Computed values

[DFT-PBEsol] Si(100)-(2×1) surface made up of H–Si–Si–NH2 dimers with all NH2 groups on one side of the row, band of the antisymmetric Mo-O stretch of O bonded to Mo (one mode per cell) at the reacting site after the step N-H* + MoO2Cl2 → N-MoO2Cl* + HCl, 1.2 nm² supercell (remark: not checked against measurements; the product may have lower forms; rough, from few k-points): I_IR per cell (in-plane, x + y) = 210 km/mol
[DFT-PBEsol] α-cristobalite SiO2(101) with 4.9 single silanols per nm², band of the symmetric Si-O stretch of O bonded to C and Si (mixed with the skeletal bend at Si bonded to C and three O; the higher in wavenumber of 2 such; one mode per cell) at the reacting site after the step O-H* + SiPh(OMe)3 → O-SiPh(OMe)2* + MeOH, 1.6 nm² cell (remark: not checked against measurements; the product may have lower forms; rough, from few k-points): I_IR per cell (in-plane, x + y) = 170 km/mol